| Compound | Symmetry | System | Theory | Remark | Highest zone-center phonon frequency [cm⁻¹] |
|---|---|---|---|---|---|
| Be4SO7 | F-43m | - | DFT (r2SCAN) | without LO-TO splitting | 1140 |
| trigonal Al₃BN₂Sb₂ | P3m1, #156 | - | DFT (r2SCAN) | without LO-TO splitting | 977 |
| CrB-type BMo | - | +1.6% biaxial strain in (001), no Poisson relaxation | hybrid DFT (HSE06) | without LO-TO splitting | 684 |
| trigonal Lu₂O₂Te | P-3m1, #164 | in the Lu₂O₂Se lattice | DFT (r2SCAN) | without LO-TO splitting | 530 |
| SrMgSn3 | I-4m2 | - | HSE12 | without LO-TO splitting | 191 |
| tetragonal O₂SbY₂ | I4/mmm, #139 | - | DFT (r2SCAN) | without LO-TO splitting | 546 |
| orthorhombic Cu₂SnTe₃ | Imm2, #44 | - | SevenNet-0 (machine-learned potential) | without LO-TO splitting | 167 |
| CaPb2SnTe4 | P4/mmm | +2.4% biaxial strain in the (001) plane, other dimensions held | DFT (r2SCAN) | without LO-TO splitting | 150 |
| tetragonal Si₂Sn | I-4m2, #119 | - | DFT (PBEsol) | without LO-TO splitting | 433 |
| InAuNiSn | P3m1 | - | MACE-MPA-0 (machine-learned potential) | without LO-TO splitting | 196 |
| Ti3HfIn2 | P4/mmm | - | PET-MAD-S 1.6 (machine-learned potential) | without LO-TO splitting | 212 |
| trigonal Gd₂O₂S | P-3m1, #164 | in the Er₂O₂S lattice | DFT (r2SCAN) | without LO-TO splitting | 469 |
| trigonal HfS₆Sn₃Te₂ | P3m1, #156 | - | r²SCAN+D3(BJ) | without LO-TO splitting | 342 |
| orthorhombic Ba₂CuO₃ | Immm, #71 | uniaxial strain ε = +0.5% along [001] | DFT (PBEsol) | without LO-TO splitting | 462 |
| tetragonal AlCuMo | P4/nmm, #129 | - | DFT (PBEsol) | without LO-TO splitting | 312 |
| SiH3I | Pmn21 | at 4.5 GPa | DFT-LDA | without LO-TO splitting | 2185 |